First-principles data

Task: estimate the DFT-r2SCAN result for PTO [Pm$\bar{3}$m, No. 221] (constrained to the PbHfO$_3$ lattice) (remark: doubtful).
Answer: hole mass (harmonic mean over directions) 1.652 m_e

Task: estimate the PET-OMat-S (machine-learned potential) result for GeSn$_5$N$_8$ [I$\bar{4}$, No. 82].
Answer: elastic constant C44 75.78 GPa, Poisson's ratio (Hill average) 0.288 and Vickers hardness (empirical estimate) 6.776 GPa

Q: What does rVV10 give for ZrSnS$_4$ [P2/m, No. 10]?
A: The lowest optical phonon at the zone centre (negative if imaginary) is 32.01 cm⁻¹.

Task: estimate the rev-vdW-DF2 result for Ga$_4$As [P$\bar{4}$3m, No. 215].
Answer: theoretical band gap 0.00 eV